First-principles data

At the r²SCAN level, LaMgAu₂Ga₂ (space group P3̄m1, no. 164) shows a resistivity times mean free path along worst axis of 23.4 ×10⁻¹⁶ Ω m².
According to r²SCAN, cesium sodium hexacyanoferrate(III) (space group P2₁/c, no. 14) has a nearest neighbours (C–N) of 1.16 Å, a nearest neighbours (Fe–C) of 1.91 Å, a nearest neighbours (Na–N) of 2.46 Å and a nearest neighbours (Cs–N) of 3.25 Å.
At the r2SCAN shifted to the HSE06 gap level, LuZn₃As₃ (space group P6₃/mmc, no. 194) shows a refractive index at long wavelengths of 3.48, an electronic permittivity of 12.1, a refractive index at 589 nm of 4.45, a birefringence at long wavelengths of 0.013, a birefringence at 589 nm of 0.071 and an onset of direct absorption at 1 per μm of 1.89 eV.
At the r²SCAN level, La₂ScAlS₆ (space group P2₁/c, no. 14) shows a nearest neighbours (Al–S) of 2.39 Å, a nearest neighbours (Sc–S) of 2.54 Å and a nearest neighbours (La–S) of 2.88 Å.
At the r²SCAN level, VMoRh₆ (space group P4/mmm, no. 123) shows a plasma frequency of 5.45 eV, a rms Fermi velocity of 5.15 ×10⁵ m/s, a resistivity times mean free path of 9.14 ×10⁻¹⁶ Ω m², a lowest plasma frequency of 5.22 eV, a highest plasma frequency of 5.56 eV and a resistivity times mean free path along best axis of 8.88 ×10⁻¹⁶ Ω m².
At the r²SCAN level, NiRuSi₂ (space group P2₁, no. 4) shows a bulk modulus of 230 GPa.
According to r2SCAN+rVV10 shifted to the HSE06 gap, Tl2PaSb2Se6 (space group C2/m) has a refractive index at long wavelengths of 3.03, an electronic permittivity of 9.20, a refractive index at 589 nm of 3.38, a birefringence at long wavelengths of 0.216, a birefringence at 589 nm of 0.349 and an onset of direct absorption at 1 per μm of 2.00 eV.
At the r²SCAN level, SrCa₂Mg₉ (space group R3̄m, no. 166) shows an interband ε2 (0.5 eV) of 66, an interband ε2 (0.75 eV) of 67, an interband ε2 (1 eV) of 41, an interband ε2 (1.25 eV) of 23, an interband ε2 (1.5 eV) of 13 and an interband ε2 (2 eV) of 10.
According to HSE06, K2UHfN4 (space group P2/m) has a theoretical band gap of 2.30 eV.
At the r²SCAN level, Ca₂Pd₁₂Si₇ (space group P3̄, no. 147) shows a unscreened plasma energy of free electrons of 2.82 eV, a least unscreened plasma energy over polarisations of 2.42 eV, a lowest plasmon of 16.93 eV, a plasmonic quality −ε1/ε2 at 633 nm of 0.23, a sunlight absorbed by an opaque piece of 40 % and a daylight through a 10 nm film of 29 %.
According to r²SCAN, SrRuAsF (space group P4/nmm, no. 129) has an elastic constant (C11) of 159 GPa, an elastic constant (C12) of 66.8 GPa, an elastic constant (C13) of 57.5 GPa, an elastic constant (C33) of 97.4 GPa, an elastic constant (C44) of 43.8 GPa and an elastic constant (C66) of 67.6 GPa.
According to r2SCAN+rVV10, Cs₂RbTlCl₄ (space group P2/m, no. 10) has an energy above hull of 36 meV/atom, a cohesive energy of 3.26 eV/atom, a density of 3.89 g/cm³ and a formation energy with spin-orbit coupling of -1.986 eV/atom.
At the r²SCAN level, Sc₂Zr₂Ag (space group I4/mmm, no. 139) shows an interband ε2 (0.5 eV) of 62, an interband ε2 (0.75 eV) of 66, an interband ε2 (1 eV) of 43, an interband ε2 (1.25 eV) of 33, an interband ε2 (1.5 eV) of 23 and an interband ε2 (2 eV) of 14.
At the r²SCAN level, CoCuZnGa (space group P4mm, no. 99) shows an electrons per atom (filled shells, Ga 4s) of 1.2, a band centre from the Fermi level (filled shells, Ga 4s) of -7.67 eV, an electrons per atom (filled shells, Ga 4p) of 2.7 and a band centre from the Fermi level (filled shells, Ga 4p) of -4.52 eV.
At the r2SCAN+rVV10 level, β-cupric hypophosphite shows an electron mass within layers of 12 m_e, an electron density of states mass of 17 m_e, an effective density of conduction states at 300 K of 1.8e+21 per cm³, a distance to the next conduction band of its spin of 0.00 eV, a hole mass of 8.2 m_e and a hole mass within layers of 5.5 m_e.
At the r²SCAN level, W₂Cr₃Mn (space group R3̄m, no. 166) shows a mean Bader basin volume (W) of 16.9 Å³, a mean Bader basin volume (Cr) of 10.9 Å³ and a mean Bader basin volume (Mn) of 11.3 Å³.
At the r²SCAN level, LaNi₂GeN (space group Cmcm, no. 63) shows a bulk modulus of 148 GPa.
According to r2SCAN+rVV10, Ba₈AuN₂ (space group C2/m, no. 12) has a volume of 51.4 Å³ per atom.
At the r²SCAN level, CaCeN₂ (space group I4₁/amd, no. 141) shows an electron mass (in the ab plane) of 12 m_e.
According to r²SCAN, Mn₂Co₂NiIrGa₂ (space group P4̄m2, no. 115) has a magnetisation of 1.10 T and a spin polarisation at Fermi level of 42 %.
At the r²SCAN level, Ti₂TaRh₃ (space group P2/m, no. 10) shows a quadrupole coupling size (Ta) of 386 MHz and a highest NQR line (Ta) of 82.7 MHz.
According to r²SCAN, YV₂B₆ (space group P6/mmm, no. 191) has a bulk modulus of 204 GPa.
At the r²SCAN level, V₆CN₃ (space group R3, no. 146) shows a permittivity at 633 nm (ε1) of -3.4 and a permittivity at 633 nm (ε2) of 25.
At the r²SCAN level, La2Mn2Ni15 (space group R-3m) shows a states at the Fermi level of 0.77 per eV per atom.